[DFT-r2SCAN] V3Cr13 [Amm2]: formation energy from the elements = 0.03 eV atom⁻¹
[r2SCAN+U] CsPuHBr6 [P1]: formation energy from the elements = -1.41 eV atom⁻¹
[DFT-r2SCAN] Ca3Ag7Zn4 [C2/m]: formation energy from the elements = -0.23 eV atom⁻¹
[DFT-r2SCAN] Sc5Al3 [C2/m]: formation energy from the elements = -0.35 eV atom⁻¹
[DFT-r2SCAN] Sc5Zr2 [C2/c]: formation energy from the elements = 0.01 eV atom⁻¹
[DFT-r2SCAN] Ti3NbGa [P21/m]: formation energy from the elements = -0.22 eV atom⁻¹
[DFT-r2SCAN] ScNi4Cu8 [I4/mmm]: formation energy from the elements = -0.06 eV atom⁻¹
[r2SCAN+rVV10] SrAgTe2 [I4/mmm]: formation energy from the elements = -0.99 eV atom⁻¹
[DFT-r2SCAN] NiSn [P63/mmc]: formation energy from the elements = -0.21 eV atom⁻¹ [observed: NiSn (phase not stated): formation enthalpy -62.7 kJ/mol (298 K)]
[r2SCAN+rVV10] K5CuSb2 [R-3m]: formation energy from the elements = -0.48 eV atom⁻¹
[DFT-r2SCAN] MgZn2Ga5 [Immm]: formation energy from the elements = 0.06 eV atom⁻¹
[DFT-r2SCAN] BiCd2HfO6 [R3]: formation energy from the elements = -1.91 eV atom⁻¹